Computed values

formula; space group; system; theory; remark; result
hawleyite (CdS); -; Mo_Cd; HSE; -; "max. stable charge state q 2 e; lowest stable charge state 0.00 e"
*NH3 → *NH2 + *H on NH*-precovered Mo(110), 7.1 NH* nm⁻²; -; supercell area of 1.12 nm²; harmonic transition-state theory on rev-vdW-DF2; "this method missed its lab check on clean surfaces' barriers; the layer rearranges into a lower form than its reference; the layer has a lower arrangement that the search missed; counts from the reactant's rearranged layer; the search may have missed a lower arrangement of the layer"; "log10 kf(200 °C) in s⁻¹ 7.6; log10 kf(300 °C) in s⁻¹ 8.4; log10 kf(400 °C) in s⁻¹ 9.1"
HfO2 in the tetragonal P42/nmc structure with Ni replacing 3.12% of the cations, charge-balanced by vacancies on 1.56% of the O sites; -; zero stress, one Hf31NiO63 special quasirandom structure (SQS); r²SCAN+rVV10; "not checked against measurements; the tetragonal cell is distorted, and is tetragonal only on average; the cell is held, and may deform if free; the atoms moved further after the cell was relaxed, which leaves some stress"; mean optical dielectric constant 4.74
amorphous In-Ga-Zn-O (In:Ga:Zn = 3:1:2); -; "In atom (with a share of the trapped electrons; neighbours O at 2.05, 2.10 and 2.15 Å; nearest metal In at 2.81 Å; 3.07 Å from the defect) at interstitial H (charge -1; as a hydroxyl; nearest metals In at 2.6 Å, In at 2.6 Å, Ga at 2.7 Å, Zn at 2.8 Å and In at 3.1 Å)"; LAK on r²SCAN geometries; "such values missed their lab check, which had only other elements; a learned potential made the glass; it may ionize in a larger cell; metals trap two of the electrons, and in HSE06 such forms are almost never as stable as charge +1"; "¹¹⁵In quadrupolar coupling constant C_Q 234 MHz; electric field gradient asymmetry parameter 0.72"
polar o-Hf0.5Zr0.5O2 with 6.25% of the cations replaced by La and 1.56% of the O sites left vacant as compensation; -; (001) film, εxx = εyy = +1%, single SQS cell (Hf15Zr15La2O63); LDA; not checked against measurements; "unit-cell parameter a 5.277 angstrom; lattice parameter b 5.072 angstrom; c-axis lattice parameter 5.024 angstrom"
amorphous gallium zinc oxide with an atomic Ga:Zn ratio of 5:1; -; "O atom (bonded to 2 Ga and 1 Zn; to 3 Ga without the defect; 2.91 Å from the defect) at an O vacancy holding one H (charge +1; as H on metal; the missing O was bonded to 3 Ga; nearest metals Ga at 1.8 Å, Ga at 2.0 Å, Ga at 2.0 Å, Zn at 3.2 Å and Ga at 3.4 Å)"; HSE06 on r²SCAN geometries; "such values missed their lab check; a learned potential made the glass; includes a lasting rearrangement of the glass"; ¹⁷O C_Q -6.04 MHz
HfCp2Cl2 adsorbed on hydroxylated α-Al2O3(0001), with 15.3 bridging OH per nm²; -; molecularly adsorbed at 0.73 per nm²; r²SCAN+rVV10; -; "net Bader charge of the adsorbate 0.00 e; change in vacuum level on adsorption 0.62 eV"
interstitial H near the interface of pseudomorphic Si0.75Ge0.25 on Si(001); -; 1.3 Å into the Si from interface 1, bonded to 2 Si at charge +1, bonded to 1 Si at charge -1; HSE; one site in one model; "integrated spin density in charge state 0 1 μ_B; length of the shortest bond formed by the H atom, with Si, charge state 0 1.631 angstrom; net atomic charge on the H atom from IAO population analysis, charge state 0 -0.11 e; largest local magnetic moment by Hirshfeld analysis, on Si, charge state 0 0.18 μ_B"
pre-reaction complex of the gas-phase reaction Si(CH3)3(OCH3) + SiH3OH → Si(CH3)3(OSiH3) + CH3OH; -; "singlet; second reactant: a molecular model of a lone silanol, in its smallest model; surface modeled: silica"; ωB97X-D3(BJ); -; "entropy change from the isolated reactants at 298 K and 1 bar -146.0 J/(mol K); q_Hirshfeld (first reactant fragment) 0.11 e"
amorphous In-Zn oxide (In:Zn = 2:1); -; Zn atom (bonded to 4 O at 1.90 to 2.10 Å), defect-free, quenched sample 2; LAK on r²SCAN geometries; "such values missed their lab check; a learned potential made the glass"; C_Q(⁶⁷Zn) 19.9 MHz
single F-for-O substitution in an amorphous oxide with cation composition In:Ga:Zn = 3:2:1; -; O site originally coordinated by two Ga at 1.88 and 1.89 Å and two In at 2.25 and 2.29 Å; DD-PBE0; "a learned potential made the glass; not checked against measurements; one site in one model; includes a lasting rearrangement of the glass"; (+1/−1) CTL below the CBM -0.27 eV
otherwise H-covered Si(001) with a (2×1) reconstruction; -; reaction SiH4(g) → SiH3* + H* (dissociative adsorption) at the two atoms of one dimer (bare Si and bare Si), 2.36 nm² supercell; transition-state theory on HSE06-D3(BJ)//r²SCAN+rVV10; r2SCAN+rVV10 missed its lab check on barriers; "log10 r (r in s⁻¹ per free site), from the gas phase at 1 Torr and 400 °C 3.8; log10 r (r in s⁻¹ per free site), from the gas phase at 1 Torr and 600 °C 3.6; log10 r (r in s⁻¹ per free site), from the gas phase at 1 Torr and 800 °C 3.6; log10 r (r in s⁻¹ per free site), from the gas phase at 1 Torr and 1000 °C 3.6; log₁₀ of the first-order rate constant for reaction from the adsorbed state, in s⁻¹, at 400 °C 10.4; log₁₀ of the first-order rate constant for reaction from the adsorbed state, in s⁻¹, at 600 °C 10.8"
α-AlF3(11-20); -; ligand transfer F* + TiCl4 → Cl* + TiFCl3, which hands Cl to a top Al atom (originally bonded to 5 F), 1.39 nm² supercell; transition-state theory on RPBE//r²SCAN+rVV10; "r2SCAN+rVV10 missed its lab check on barriers; a higher saddle may lie on the way; a ligand has nearly transferred in the adsorbed state; a lower path may exist; the products lie above the transition state"; "log10 of the first-order rate constant in s⁻¹ for reaction of the adsorbed reactant at 150 °C 2.8; log10 of the first-order rate constant in s⁻¹ for reaction of the adsorbed reactant at 250 °C 4.5; log10 of the first-order rate constant in s⁻¹ for reaction of the adsorbed reactant at 350 °C 5.6"
wurtzite GaN; P6_3mc, hexagonal; Pt_Ga, charge 0, spin 3/2, about C3v symmetry, nucleus: Ga with 4 N at 1.94 to 1.95 Å, 6.38 Å from the atom with the most spin, mean of 6 alike; r²SCAN on HSE06 geometries; -; "nuclear quadrupole coupling constant (NQCC) of gallium-69 2.72 MHz; Voronoi spin population of the atom 0.001 electrons"
NiAl intermetallic; Pm-3m, cubic; unsupported 1.82-nm-thick nanosheet with (110) faces, made, 9 atomic layers thick, top surface covered by an ordered fluorine overlayer at 8.6 atoms nm⁻², T = 300 K, current ∥ [001]; RPBE on rescaled r²SCAN geometries; not checked against measurements; "ballistic conductance per unit width 20.3 G₀/nm; area-specific ballistic conductance G_bal/A 0.849 ×10¹⁵ S/m²; Sharvin conductance per unit area relative to the bulk value 0.879; CRTA conductivity divided by the bulk value at identical τ 0.676; ballistic conductance relative to the clean film along the same crystal direction 0.875"
the aqueous cleavage of the Si-Si bond of SiH2(SiH3)-SiH3 (a cluster model of silicon) by HF with HCl; -; 3 further explicit waters, etchant at 1 mol/L, its parts already together, direct path with no adduct; ωB97M-V/SMD//B3LYP-D4; this method missed its lab check; "Gibbs energy of activation at 25 °C taken as the largest increase from the reactants or any preceding minimum 132.5 kJ mol⁻¹; log10 of the per-bond transition state theory rate in s⁻¹ at 25 °C with 1 M preformed etchant complex -10.4"